{"formula": "Be substituting for Ta in amorphous Ta50C25N25", "case": "mean of the per-site values", "xc": "RPBE on r2SCAN geometries", "remark": "not checked against measurements; a learned potential made the glass; only 2 sites gave a value; sites were chosen for an easy hop of the host's atom", "E_m (hop into adjacent Ta vacancy) [eV]": 0.44}
{"formula": "clean NiSi(010) surface (indexed in Pnma with b as the shortest axis)", "case": "C atom (bonded to 3 H and Al) of intact adsorbed AlMe2(OiPr), surface coverage 0.44 nm⁻²", "xc": "r2SCAN on r2SCAN+rVV10 geometries", "remark": "the thin slab distorts; the surface is metastable, as it has a lower form; at best metastable, as a reacted form is lower", "Bader atomic charge q(C) in the electronic ground state [e]": -0.73, "Bader charge of C with the core hole (hole charge included) [e]": -1.35, "increase in the adsorbate's Bader electron population with the core hole (an overestimate of the charge transfer)": 0.33}